{"compound": "orthorhombic Hf2AgTeO8", "space_group": "Cmmm, orthorhombic", "method": "r2SCAN meta-GGA", "remark": "without LO-TO splitting", "highest optical phonon frequency at Γ [cm^-1]": 810}
{"compound": "monoclinic NiSnP2O8", "space_group": "P21/m, monoclinic", "system": "T = 600 K", "method": "r2SCAN+U", "a-axis lattice thermal conductivity [W/mK]": 3.8, "b-axis lattice thermal conductivity [W/mK]": 3.9, "lattice thermal conductivity along the c axis [W/mK]": 3.2}
{"compound": "monoclinic La4N2S3", "space_group": "C2/m, monoclinic", "system": "electrons as charge carriers", "method": "HSE06+SOC", "300 K Seebeck coefficient when doped to 1e+18 carriers per cubic centimeter [μV/K]": -553, "300 K Seebeck coefficient when doped to 1e+19 carriers per cubic centimeter [μV/K]": -356, "300 K Seebeck coefficient when doped to 1e+20 carriers per cubic centimeter [μV/K]": -170, "300 K Seebeck coefficient when doped to 1e+21 carriers per cubic centimeter [μV/K]": -27}
{"compound": "rhombohedral PtK4As2", "space_group": "R-3m, rhombohedral", "system": "T = 300 K", "method": "r2SCAN+rVV10", "κL ∥ a (within one 100 nm grain) [W/mK]": 0.77, "lattice thermal conductivity along the b axis within a single 100 nm grain [W/mK]": 0.77, "lattice contribution to the thermal conductivity along c within one grain of size 100 nm [W/mK]": 0.66}
{"compound": "GaTaO4", "space_group": "C2/m", "system": "at 300 K", "method": "r2SCAN meta-GGA", "median phonon mean free path for heat conduction [nm]": 48, "median group velocity vg of the heat carriers [km s⁻¹]": 2.7, "median τph (heat carriers) [ps]": 14}
{"compound": "SrLaTa2O3N3", "space_group": "P1", "method": "r2SCAN meta-GGA", "remark": "signs depend on the cell's orientation", "e31 [C/m2]": 2.56, "e32 [C/m2]": 2.45, "e33 [C/m2]": 6.65, "e34 [C/m2]": 0.04, "e35 [C/m2]": -0.46, "e36 [C/m2]": 0.61}
{"compound": "BaYF5", "space_group": "C2/c", "system": "electrons", "method": "HSE06+SOC", "300 K Seebeck coefficient when doped to 1e+18 carriers per cubic centimeter [μV/K]": -493, "300 K Seebeck coefficient when doped to 1e+19 carriers per cubic centimeter [μV/K]": -303, "300 K Seebeck coefficient when doped to 1e+20 carriers per cubic centimeter [μV/K]": -165, "300 K Seebeck coefficient when doped to 1e+21 carriers per cubic centimeter [μV/K]": -98}
{"compound": "orthorhombic HfCa2S4", "space_group": "Cmmm, orthorhombic", "system": "mobile holes (h⁺)", "method": "HSE06+SOC", "300 K Seebeck coefficient when doped to 1e+18 carriers per cubic centimeter [μV/K]": 467, "300 K Seebeck coefficient when doped to 1e+19 carriers per cubic centimeter [μV/K]": 275, "300 K Seebeck coefficient when doped to 1e+20 carriers per cubic centimeter [μV/K]": 130, "300 K Seebeck coefficient when doped to 1e+21 carriers per cubic centimeter [μV/K]": 83}
{"compound": "monoclinic MnZn2O3", "space_group": "Cc, monoclinic", "system": "T = 300 K", "method": "r2SCAN+U", "cubic anharmonic force as a percentage of the harmonic force at classical thermal displacements": 22, "percentage share of four-phonon interactions in the scattering of heat-conducting phonons": 15}
{"compound": "eta-carbide Ni2W4C", "method": "r2SCAN meta-GGA", "high-frequency edge of the phonon DOS [cm^-1]": 704, "phonon band center [cm^-1]": 240, "ΘD from the first moment of the phonon DOS [K]": 460, "width of the widest forbidden frequency range between phonon bands [cm^-1]": 336, "ZPVE [meV atom⁻¹]": 44.6, "cv at 298 K [J g⁻¹ K⁻¹]": 0.176}
{"compound": "orthorhombic Ho2SrS4", "space_group": "Pnma, orthorhombic", "system": "T = 300 K", "method": "r2SCAN meta-GGA", "upper cut-off frequency enclosing 50% of the integrated spectral thermal conductivity κ(ω) [cm^-1]": 42, "upper cut-off frequency enclosing 90% of the integrated spectral thermal conductivity κ(ω) [cm^-1]": 104}
{"compound": "tetragonal ordered Ga0.5Al0.5N", "space_group": "I-42d, tetragonal", "method": "r2SCAN meta-GGA", "Ga-projected ⟨ωph⟩ [cm^-1]": 242, "Al-projected ⟨ωph⟩ [cm^-1]": 440, "N-projected ⟨ωph⟩ [cm^-1]": 613}
{"compound": "anti-bixbyite trimagnesium dinitride", "method": "r2SCAN meta-GGA", "square root of the per-axis mean-square displacement (MSD) of Mg at 298 K [angstrom]": 0.070, "square root of the per-axis mean-square displacement (MSD) of N at 298 K [angstrom]": 0.068}
{"compound": "AgTaO3", "space_group": "R-3c", "system": "holes", "method": "r2SCAN+SOC", "600 K Seebeck coefficient when doped to 1e+18 carriers per cubic centimeter [μV/K]": 842, "600 K Seebeck coefficient when doped to 1e+19 carriers per cubic centimeter [μV/K]": 644, "600 K Seebeck coefficient when doped to 1e+20 carriers per cubic centimeter [μV/K]": 446, "600 K Seebeck coefficient when doped to 1e+21 carriers per cubic centimeter [μV/K]": 249}
{"compound": "monoclinic SnZnAsP", "space_group": "Cc, monoclinic", "method": "r2SCAN meta-GGA", "remark": "signs depend on the cell's orientation", "piezoelectric strain tensor component d31 [pC/N]": 0.6, "piezoelectric strain tensor component d32 [pC/N]": -0.5, "piezoelectric strain tensor component d33 [pC/N]": 0.0, "piezoelectric strain tensor component d35 [pC/N]": -0.2}
{"compound": "luzonite Cu3AsS4", "method": "r2SCAN meta-GGA", "u_rms,∥c(Cu, 298 K) [angstrom]": 0.119, "root-mean-square displacement of copper perpendicular to the c axis at 298 K [angstrom]": 0.120, "u_rms,∥c(As, 298 K) [angstrom]": 0.082, "root-mean-square displacement of arsenic perpendicular to the c axis at 298 K [angstrom]": 0.083, "u_rms,∥c(S, 298 K) [angstrom]": 0.095, "root-mean-square displacement of sulfur perpendicular to the c axis at 298 K [angstrom]": 0.094}